formula & space group & system & method & remark & result \\
\hline
amorphous 2:3:1 indium-gallium-zinc oxide & - & Zn atom (neighbours O at 1.97, 2.01, 2.02 and 2.24 Å; nearest metal Ga at 2.97 Å; 2.05 Å from the defect) at an O vacancy holding one H (charge 0; as H on metal; the missing O was bonded to 1 In, 2 Ga and 1 Zn; nearest metals Ga at 1.9 Å, Zn at 2.1 Å, Ga at 2.5 Å, In at 2.7 Å and Ga at 3.3 Å) & LAK on r2SCAN geometries & a learned potential made the glass; it may ionize in a larger cell; this form is never the stable one in HSE06 & net s spin on the atom (in its PAW sphere) 0.034 electrons; net p spin on the atom (in its PAW sphere) 0.025 electrons; net d spin on the atom (in its PAW sphere) 0.006 electrons \\
reaction Mo(CH2CHCH2)Cp(CO)2(g) + 23/3 O3(g) → Mo(s) + 10 CO2(g) + 5 H2O(g) & - & - & RPBE//rev-vdW-DF2 & this method missed its lab check, putting depositions too far uphill & electronic reaction energy -59.17 eV; reaction free energy with each gas at 1 bar (200 °C) -62.85 eV; reaction free energy with each gas at 1 bar (300 °C) -63.69 eV; reaction free energy with each gas at 1 bar (400 °C) -64.52 eV \\
P63mc 4H-SiC with 6.25% Se occupancy of the C sublattice (3.0×10²¹ cm⁻³) & - & ordered array of neutral impurities on hexagonal (h) sites, 4 nearest-neighbor Si, pure host's r2SCAN lattice, local symmetry 3m, spin-orbit coupling neglected & HSE06 on r2SCAN geometries & not checked against measurements; the structure may be peculiar to so small a cell; another form is close in energy, and other methods may prefer it; one dopant per cell can't show mixed charge states & number of free carriers per dopant in the host's bands 0.00 \\
unsupported 8-cation-layer (110) slab cleaved from ferroelectric o-ZrO$_{2}$ (Pca21) & - & polar along c, each face carrying 3 × 2 F in place of 3 O per 37 Å² & r2SCAN+rVV10 & not checked against measurements; it may have no barrier to the lower form; only metastable & mean bond length in cation layer 1 (counted from the surface, mean of both faces) 2.061 Å; mean bond length in cation layer 2 (counted from the surface, mean of both faces) 2.147 Å; mean bond length in cation layer 3 (counted from the surface, mean of both faces) 2.149 Å; mean bond length in cation layer 4 (counted from the surface, mean of both faces) 2.137 Å \\
c-In$_{2}$O$_{3}$ & - & In-site Pd (Pd$_{\mathrm{In}}$), charge 0, spin 1/2, on the In site with 6 O at a mean 2.18 Å, about Ci symmetry, nucleus: In with 6 O at 2.12 to 2.23 Å, 3.81 Å from the atom with the most spin, mean of 2 alike & r2SCAN on HSE06 geometries & - & quadrupole coupling eQVzz/h of ¹¹⁵In -115 MHz; net spin on the atom (in its Voronoi cell) 0.001 electrons \\
anatase TiO$_{2}$ & - & migration of the Ru interstitial, path: the lowest for long-range travel, charge +4 & HSE06 & a rival form or path lies close; the supercell may bias an open shell's anisotropy; not checked against measurements & slope of the migration barrier with tensile biaxial strain in the (001) plane 126 meV/%; slope of the migration barrier with tensile strain under uniaxial stress along [100] (minimum over orientations) 7 meV/%; slope of the migration barrier with tensile strain under uniaxial stress along [100] (maximum over orientations) 93 meV/% \\
Si2CN4 & Aea2 & Rh on Si's site & r2SCAN & - & distance from the Rh atom to its nearest neighbour, N (charge +2) 1.85 Å; displacement of the Rh atom from the lattice site (charge +2) 0.20 Å; distance from the Rh atom to its nearest neighbour, N (charge +1) 1.86 Å; displacement of the Rh atom from the lattice site (charge +1) 0.25 Å; distance from the Rh atom to its nearest neighbour, N (charge 0) 1.95 Å; displacement of the Rh atom from the lattice site (charge 0) 0.33 Å \\
amorphous 2:1:3 indium-gallium-zinc oxide & - & Zn atom (neighbours O at 1.96, 2.11, 2.15, 2.18 and 2.18 Å; nearest metal Ga at 2.84 Å; 2.64 Å from the defect) at interstitial H (charge +1; as a hydroxyl; nearest metals Zn at 2.4 Å, Ga at 2.4 Å, In at 2.4 Å, Zn at 2.6 Å and In at 2.7 Å) & HSE06 on r2SCAN geometries & such values missed their lab check; a learned potential made the glass; includes a lasting rearrangement of the glass & quadrupole coupling C_Q of ⁶⁷Zn 24.8 MHz; field-gradient asymmetry η 0.49 \\
wurtzite ZnS with Cd on 41.7% of the cation sites & - & stress-free, one quasi-random Zn28Cd20S48 cell & PBEsol & not checked against measurements & lattice constant a 3.920 Å; lattice constant c 6.417 Å \\
ZrSiO4 & I41/amd & Au on Zr's site, with the pure elements as reservoirs & r2SCAN with HSE06 band edges & not checked against measurements & formation energy with Fermi level in mid gap 13.24 eV; most stable charge with Fermi level in mid gap -2 e \\
InGaZnO$_{4}$ & P2/m & Al–O complex (Al$_{\mathrm{Zn}}$–O$_{\mathrm{i}}$), no cation disorder, net spin moment per supercell 1 μB in charge state 0 and 0 μB in charge state -1 & HSE06 & one charge is never the lowest (negative U) & mass-weighted displacement ΔQ between the charge states (0/-1) 4.05 amu^½ Å; largest displacement of an atom between the charge states (0/-1) 0.31 Å \\
amorphous indium zinc oxide with an atomic In:Zn ratio of 1:5 & - & O atom (bonded to 1 In and 3 Zn at 1.95 to 2.29 Å), melt-quench model no. 6, without defects & r2SCAN & such values missed their lab check; a learned potential made the glass & quadrupole coupling C_Q of ¹⁷O -2.93 MHz; field-gradient asymmetry η 0.23 \\
2H-AlN & - & Be–Si complex (Be$_{\mathrm{Al}}$–Si$_{\mathrm{Al}}$), Q = +1, S = 1/2, point group ~Cs & PBEsol on HSE06 geometries & - & net spin on all the Al atoms 0.02 electrons; net spin on all the Be atoms 0.01 electrons; net spin on all the N atoms 0.96 electrons; net spin on all the Si atoms 0.00 electrons \\
amorphous gallium zinc oxide with an atomic Ga:Zn ratio of 1:1 & - & Ga atom (bonded to 4 O; 3.70 Å from the defect) at interstitial H (charge +1; as a hydroxyl; nearest metals Ga at 2.4 Å, Zn at 2.7 Å, Ga at 2.8 Å, Zn at 2.8 Å and Ga at 3.4 Å) & r2SCAN & such values missed their lab check; a learned potential made the glass; the sign means little, as η is near 1 & quadrupole coupling C_Q of ⁷¹Ga -12.3 MHz; field-gradient asymmetry η 0.95 \\
amorphous 5:1:6 indium-gallium-zinc oxide & - & O atom (of a hydroxyl; neighbours Zn at 1.99 Å (which has 5 O), Zn at 2.05 Å (4 O); H at 0.969 Å; 0.97 Å from the defect) at interstitial H (charge -1; as a hydroxyl; nearest metals Zn at 2.3 Å, Zn at 2.4 Å, Zn at 2.5 Å, In at 2.5 Å and Zn at 2.8 Å) & r2SCAN & not checked against measurements; a learned potential made the glass; it may ionize in a larger cell; metals trap two of the electrons, and in HSE06 such forms are almost never as stable as charge +1; without the cell's charged background, about 0.2 eV higher per unit of positive charge; with the core hole its sign may differ & initial-state O 1s binding-energy shift (relative to its element's mean in the defect-free film) -0.05 eV; initial-state O 1s binding-energy shift (relative to the same atom without the defect) -0.10 eV \\
clean bixbyite Y$_{2}$O$_{3}$(111) & - & reaction Y(dmae)* + Hdmae(g) → Y(dmae)2* + H* (on O) (dmae = 2-dimethylaminoethoxide) at a top Y atom (originally bonded to 5 O), A = 1.94 nm² per surface cell & RPBE//r2SCAN+rVV10 & not checked against measurements; a state may be metastable & reaction energy of the ligand's uptake -0.69 eV \\